Relaxed structures from a DFT study of these cases, among others:
- the reaction Sr(NMe2)* + F* + HNMe2(g) → Sr(NMe2)2* + HF(g) at a top Sr atom (originally bonded to 7 F) on SrF2(111)
- the reaction Sr(NMe2)2* → Sr vacancy + Sr(NMe2)2(g) at a top Sr atom (originally bonded to 7 F) on SrF2(111)
- the reaction Sr* + 2 F* → Sr vacancy + SrF2(g) at a top Sr atom (originally bonded to 7 F) on SrF2(111)
- the reaction Sr* + 2 F* + 2 HNMe2(g) → Sr vacancy + Sr(NMe2)2(g) + 2 HF(g) at a top Sr atom (originally bonded to 7 F) on SrF2(111)
- the etch reaction SrF2(s) + 2 HNMe2(g) → Sr(NMe2)2(g) + 2 HF(g) of bulk SrF2 (Fm-3m)
- the reaction Sr(NMe2)* + F* + Ga(NMe2)3(g) → Sr(NMe2)2* + GaF(NMe2)2(g) at a top Sr atom (originally bonded to 7 F) on SrF2(111)
- the reaction Sr* + 2 F* + 2 Ga(NMe2)3(g) → Sr vacancy + Sr(NMe2)2(g) + 2 GaF(NMe2)2(g) at a top Sr atom (originally bonded to 7 F) on SrF2(111)
- a top Sr atom (originally bonded to 7 F) carrying 1 NMe2 (the surface has 1 F fewer) on SrF2(111)

They can include metastable forms and reference structures, such as a clean host or a free molecule. Learned potentials proposed many of the starting structures, and made any amorphous part.

A slab (C4F52H12N2Sr27), relaxed in r2SCAN+rVV10 with the first 18 atoms held:
97
Lattice="12.2258 0 0 6.1129 10.5879 0 0 0 27.5" pbc="T T F"
F 2.039 3.528 6.001
F 6.114 3.528 6.001
F 10.19 3.528 6
F 4.077 7.057 6.001
F 8.152 7.057 6.001
F 12.227 7.057 6.001
F 6.114 10.587 6.001
F 10.19 10.587 6
F 14.265 10.586 6.001
Sr 4.076 2.352 6.808
Sr 8.152 2.352 6.808
Sr 12.227 2.352 6.808
Sr 6.114 5.881 6.809
Sr 10.189 5.881 6.808
Sr 14.265 5.881 6.808
Sr 8.152 9.41 6.808
Sr 12.227 9.41 6.808
Sr 16.302 9.41 6.809
F 4.076 4.702 7.648
F 6.114 8.235 7.648
F 14.263 8.233 7.649
F 2.04 1.177 7.652
F 6.113 1.174 7.65
F 10.191 1.177 7.655
F 8.153 4.705 7.657
F 12.226 4.703 7.657
F 10.19 8.234 7.655
F 4.077 2.348 9.287
F 8.151 2.353 9.285
F 12.23 2.352 9.284
F 6.114 5.881 9.281
F 10.192 5.881 9.285
F 14.262 5.877 9.283
F 8.154 9.414 9.281
F 12.224 9.408 9.291
F 16.301 9.414 9.283
Sr 2.036 1.175 10.126
Sr 6.115 1.175 10.125
Sr 10.195 1.185 10.133
Sr 4.078 4.703 10.118
Sr 8.157 4.713 10.138
Sr 12.221 4.697 10.134
Sr 6.115 8.237 10.123
Sr 10.185 8.226 10.137
Sr 14.264 8.231 10.12
F 0.006 0.003 10.965
F 8.166 0.005 10.966
F 6.124 3.534 10.97
F 10.188 3.532 10.974
F 14.259 3.531 10.973
F 12.225 7.036 10.975
F 4.077 7.053 10.956
F 8.146 7.068 10.966
F 10.173 10.578 10.984
F 2.001 1.205 12.617
F 6.101 1.174 12.582
F 10.247 1.205 12.63
F 4.074 4.686 12.587
F 8.173 4.748 12.63
F 10.198 8.184 12.626
F 14.249 8.224 12.581
F 6.094 8.262 12.596
F 12.202 4.668 12.655
Sr 2.078 3.522 13.447
Sr 6.116 3.529 13.439
Sr 12.248 7.042 13.444
Sr 4.075 7.057 13.425
Sr 10.196 10.577 13.448
Sr 14.27 10.583 13.425
Sr 10.167 3.53 13.498
Sr 8.111 7.092 13.483
Sr 6.127 10.575 13.451
F 4.087 2.339 14.239
F 8.115 2.313 14.205
F 6.075 5.875 14.238
F 14.288 5.894 14.201
F 8.155 9.448 14.243
F 12.246 9.424 14.206
F 16.283 9.385 14.204
N 12.004 2.472 14.993
N 9.965 6.056 14.986
H 8.519 4.517 15.224
H 10.75 0.792 15.365
H 12.868 4.38 15.367
H 10.983 7.868 15.466
C 12.72 3.402 15.846
C 9.296 5.048 15.791
C 11.512 1.413 15.856
C 10.693 6.906 15.913
H 12.296 0.72 16.244
H 13.72 3.049 16.194
H 9.964 4.267 16.221
H 11.614 6.449 16.34
H 8.769 5.478 16.661
H 11.015 1.801 16.763
H 12.174 3.633 16.778
H 10.088 7.189 16.792

A slab (C4F52H12N2Sr27), relaxed in r2SCAN+rVV10 with the first 18 atoms held:
97
Lattice="12.2258 0 0 6.1129 10.5879 0 0 0 27.5" pbc="T T F"
F 2.039 3.528 6.001
F 6.114 3.528 6.001
F 10.19 3.528 6
F 4.077 7.057 6.001
F 8.152 7.057 6.001
F 12.227 7.057 6.001
F 6.114 10.587 6.001
F 10.19 10.587 6
F 14.265 10.586 6.001
Sr 4.076 2.352 6.808
Sr 8.152 2.352 6.808
Sr 12.227 2.352 6.808
Sr 6.114 5.881 6.809
Sr 10.189 5.881 6.808
Sr 14.265 5.881 6.808
Sr 8.152 9.41 6.808
Sr 12.227 9.41 6.808
Sr 16.302 9.41 6.809
F 4.076 4.703 7.648
F 6.114 8.235 7.648
F 14.263 8.234 7.648
F 2.04 1.177 7.652
F 6.113 1.174 7.65
F 10.191 1.177 7.655
F 8.153 4.705 7.656
F 12.226 4.703 7.657
F 10.19 8.234 7.655
F 4.077 2.349 9.287
F 8.152 2.354 9.285
F 12.23 2.352 9.284
F 6.115 5.88 9.281
F 10.192 5.881 9.285
F 14.261 5.877 9.283
F 8.154 9.414 9.281
F 12.224 9.409 9.291
F 16.301 9.413 9.283
Sr 2.037 1.176 10.126
Sr 6.115 1.176 10.126
Sr 10.195 1.183 10.133
Sr 4.079 4.704 10.119
Sr 8.158 4.713 10.14
Sr 12.221 4.696 10.135
Sr 6.115 8.236 10.123
Sr 10.185 8.227 10.136
Sr 14.263 8.231 10.121
F 0.007 0.002 10.966
F 8.166 0.005 10.967
F 6.126 3.535 10.972
F 10.188 3.53 10.975
F 14.259 3.532 10.974
F 12.224 7.036 10.975
F 4.077 7.053 10.956
F 8.146 7.068 10.968
F 10.173 10.58 10.984
F 1.999 1.206 12.62
F 6.102 1.174 12.582
F 10.248 1.202 12.631
F 4.076 4.687 12.588
F 8.179 4.75 12.633
F 10.197 8.189 12.623
F 14.248 8.224 12.582
F 6.095 8.259 12.596
F 12.201 4.667 12.655
Sr 2.079 3.525 13.449
Sr 6.117 3.53 13.44
Sr 12.241 7.039 13.447
Sr 4.074 7.056 13.426
Sr 10.196 10.579 13.449
Sr 14.268 10.581 13.427
Sr 10.169 3.523 13.498
Sr 8.114 7.093 13.486
Sr 6.127 10.57 13.451
F 4.088 2.341 14.239
F 8.115 2.312 14.206
F 6.077 5.876 14.239
F 14.286 5.894 14.2
F 8.155 9.449 14.244
F 12.244 9.424 14.207
F 16.283 9.384 14.205
N 12.004 2.474 14.998
N 9.984 6.072 14.99
H 8.52 4.545 15.201
H 10.755 0.793 15.374
H 12.859 4.385 15.373
H 11.038 7.858 15.503
C 12.721 3.405 15.849
C 9.294 5.066 15.781
C 11.527 1.408 15.859
C 10.709 6.904 15.939
H 12.316 0.71 16.227
H 13.727 3.057 16.187
H 9.948 4.279 16.219
H 11.601 6.421 16.393
H 8.758 5.497 16.645
H 11.045 1.787 16.777
H 12.182 3.628 16.787
H 10.083 7.206 16.798

A slab (C4F52H12N2Sr27), relaxed in r2SCAN+rVV10 with the first 18 atoms held:
97
Lattice="12.2258 0 0 6.1129 10.5879 0 0 0 27.5" pbc="T T F"
F 2.039 3.528 6.001
F 6.114 3.528 6.001
F 10.19 3.528 6
F 4.077 7.057 6.001
F 8.152 7.057 6.001
F 12.227 7.057 6.001
F 6.114 10.587 6.001
F 10.19 10.587 6
F 14.265 10.586 6.001
Sr 4.076 2.352 6.808
Sr 8.152 2.352 6.808
Sr 12.227 2.352 6.808
Sr 6.114 5.881 6.809
Sr 10.189 5.881 6.808
Sr 14.265 5.881 6.808
Sr 8.152 9.41 6.808
Sr 12.227 9.41 6.808
Sr 16.302 9.41 6.809
F 4.076 4.703 7.648
F 6.114 8.235 7.648
F 14.263 8.234 7.648
F 2.04 1.177 7.652
F 6.113 1.174 7.65
F 10.191 1.177 7.654
F 8.153 4.705 7.656
F 12.226 4.703 7.657
F 10.19 8.233 7.655
F 4.078 2.349 9.287
F 8.152 2.354 9.285
F 12.23 2.352 9.283
F 6.114 5.88 9.281
F 10.192 5.88 9.286
F 14.261 5.877 9.283
F 8.154 9.414 9.281
F 12.224 9.408 9.292
F 16.301 9.414 9.283
Sr 2.037 1.176 10.126
Sr 6.115 1.176 10.126
Sr 10.195 1.183 10.133
Sr 4.079 4.704 10.119
Sr 8.158 4.713 10.14
Sr 12.221 4.696 10.136
Sr 6.115 8.236 10.122
Sr 10.185 8.226 10.138
Sr 14.263 8.23 10.121
F 0.007 0.003 10.965
F 8.166 0.004 10.966
F 6.126 3.535 10.972
F 10.188 3.53 10.976
F 14.26 3.532 10.975
F 12.225 7.034 10.977
F 4.077 7.053 10.956
F 8.145 7.067 10.967
F 10.174 10.579 10.983
F 2.001 1.207 12.62
F 6.102 1.174 12.581
F 10.246 1.202 12.629
F 4.076 4.688 12.588
F 8.177 4.748 12.632
F 10.198 8.186 12.624
F 14.25 8.224 12.582
F 6.094 8.262 12.596
F 12.202 4.663 12.657
Sr 6.117 3.53 13.44
Sr 12.243 7.039 13.447
Sr 4.074 7.058 13.425
Sr 10.197 10.578 13.447
Sr 14.268 10.581 13.426
Sr 2.083 3.524 13.45
Sr 10.167 3.521 13.498
Sr 8.111 7.093 13.484
Sr 6.127 10.574 13.451
F 4.089 2.34 14.239
F 8.115 2.312 14.207
F 6.075 5.876 14.238
F 14.288 5.893 14.201
F 8.155 9.45 14.242
F 12.246 9.424 14.206
F 16.283 9.386 14.206
N 11.998 2.462 15
N 9.973 6.064 14.988
H 8.529 4.52 15.222
H 12.819 4.393 15.345
H 10.789 0.757 15.408
H 10.996 7.873 15.473
C 12.703 3.416 15.835
C 9.301 5.056 15.792
C 11.548 1.397 15.879
C 10.695 6.915 15.92
H 13.718 3.093 16.171
H 9.968 4.28 16.231
H 12.355 0.725 16.253
H 11.607 6.454 16.362
H 8.765 5.487 16.657
H 11.061 1.78 16.793
H 12.167 3.64 16.774
H 10.079 7.207 16.789

A slab (C4F52H12N2Sr27), relaxed in r2SCAN+rVV10 with the first 18 atoms held:
97
Lattice="12.2258 0 0 6.1129 10.5879 0 0 0 27.5" pbc="T T F"
F 2.039 3.528 6.001
F 6.114 3.528 6.001
F 10.19 3.528 6
F 4.077 7.057 6.001
F 8.152 7.057 6.001
F 12.227 7.057 6.001
F 6.114 10.587 6.001
F 10.19 10.587 6
F 14.265 10.586 6.001
Sr 4.076 2.352 6.808
Sr 8.152 2.352 6.808
Sr 12.227 2.352 6.808
Sr 6.114 5.881 6.809
Sr 10.189 5.881 6.808
Sr 14.265 5.881 6.808
Sr 8.152 9.41 6.808
Sr 12.227 9.41 6.808
Sr 16.302 9.41 6.809
F 4.077 4.703 7.649
F 6.117 8.234 7.649
F 14.266 8.235 7.647
F 2.038 1.175 7.651
F 6.114 1.178 7.656
F 10.189 1.176 7.653
F 8.153 4.703 7.657
F 12.225 4.704 7.654
F 10.189 8.233 7.651
F 4.074 2.352 9.29
F 8.153 2.351 9.284
F 12.223 2.353 9.284
F 6.117 5.878 9.281
F 10.186 5.876 9.286
F 14.263 5.879 9.281
F 8.154 9.41 9.29
F 12.228 9.416 9.283
F 16.307 9.413 9.28
Sr 2.036 1.177 10.126
Sr 6.119 1.183 10.14
Sr 10.185 1.178 10.128
Sr 4.076 4.706 10.127
Sr 8.152 4.694 10.137
Sr 12.216 4.707 10.133
Sr 6.119 8.23 10.124
Sr 10.194 8.23 10.126
Sr 14.27 8.237 10.12
F 8.157 0.002 10.97
F 12.21 0.003 10.974
F 6.12 3.539 10.978
F 10.184 3.519 10.99
F 14.243 3.536 10.974
F 8.154 7.032 10.972
F 4.084 7.06 10.958
F 12.239 7.06 10.957
F 10.2 10.586 10.976
F 2.036 1.174 12.584
F 6.161 1.204 12.626
F 10.14 1.205 12.634
F 4.051 4.715 12.59
F 12.145 4.723 12.627
F 6.137 8.225 12.592
F 10.179 8.195 12.591
F 14.306 8.259 12.591
F 8.2 4.666 12.659
Sr 14.253 3.532 13.438
Sr 8.162 7.03 13.447
Sr 4.091 7.062 13.437
Sr 12.266 7.09 13.446
Sr 6.121 10.575 13.44
Sr 10.185 10.58 13.436
Sr 10.182 3.495 13.494
Sr 6.066 3.551 13.489
Sr 14.282 10.566 13.459
F 4.032 2.341 14.235
F 12.232 2.323 14.22
F 6.113 5.905 14.236
F 14.298 5.881 14.211
F 8.146 9.418 14.213
F 12.216 9.399 14.184
F 16.323 9.412 14.246
N 7.882 2.444 14.995
N 10.366 6.087 14.96
H 11.897 4.596 15.074
H 6.489 0.851 15.209
H 8.911 4.239 15.522
H 9.138 7.753 15.576
C 11.346 5.307 15.701
C 7.247 1.401 15.78
C 8.611 3.267 15.945
C 9.786 6.96 15.973
H 7.946 0.639 16.203
H 12.129 5.935 16.178
H 9.521 2.785 16.365
H 10.915 4.724 16.536
H 10.558 7.513 16.541
H 6.713 1.796 16.662
H 9.197 6.414 16.737
H 8.004 3.533 16.829

A molecule (C4H12N2Sr), relaxed in r2SCAN+rVV10:
19
C4H12N2Sr
Sr -0.317 -0.92 0.49
N 0.835 0.567 1.789
C 1.477 1.853 1.73
C 0.946 0.026 3.118
H 1.401 2.276 0.724
H 2.553 1.807 1.984
H 1.032 2.587 2.428
H 0.457 -0.966 3.193
H 1.99 -0.13 3.451
H 0.468 0.652 3.897
N -0.879 -0.707 -1.716
C -1.598 -1.885 -2.121
C -0.758 0.198 -2.828
H -1.706 -2.602 -1.283
H -1.104 -2.452 -2.935
H -2.628 -1.681 -2.474
H -0.214 1.1 -2.535
H -1.738 0.522 -3.226
H -0.216 -0.246 -3.685

A molecule (C4H12N2Sr), relaxed in r2SCAN+rVV10:
19
C4H12N2Sr
Sr -0.453 0.967 0.276
N -1.616 -0.311 -1.223
C -2.849 0.357 -1.543
C -1.528 -1.55 -1.948
H -2.943 1.317 -0.998
H -3.754 -0.225 -1.278
H -2.954 0.611 -2.616
H -0.591 -2.066 -1.718
H -1.562 -1.409 -3.045
H -2.352 -2.248 -1.707
N 1.548 0.462 1.261
C 2.55 -0.567 1.322
C 1.922 1.561 2.111
H 2.694 -0.966 2.344
H 3.546 -0.217 0.991
H 2.276 -1.411 0.683
H 2.023 1.285 3.179
H 1.165 2.371 2.083
H 2.88 2.04 1.828
